Calculated properties

Within r2SCAN+rVV10, the ligand transfer F* + SiHCl(CH3)2 → H* + SiFCl(CH3)2, which hands H to a top Hf atom (originally bonded to 5 F and 1 O) on amorphous HfO2 with 6.7 F per nm² (1.19 nm² cell) (remark: one patch of a glass that a learned potential made; the surface is metastable, as it has a lower form) is found to have a length of the newly formed H-Hf bond in the product of 1.82 Å.